Computed values

At the optB88-vdW level, Ga2Al2PN3 (Fmm2, no. 42) shows an electron effective mass of 0.22 m0.